crystal, space group, theory, plasma energy [eV], Fermi velocity vF (rms) [×10⁵ m/s], ρλ [×10⁻¹⁶ Ω m²], minimum unscreened plasma frequency [eV], max. plasma freq. [eV], ρ × λ (best axis) [×10⁻¹⁶ Ω m²]
Sc₂MnFeSi₂C, "Cm, No. 8", DFT (r2SCAN), 1.84, 2.18, 33.7, 1.24, 2.47, 20.1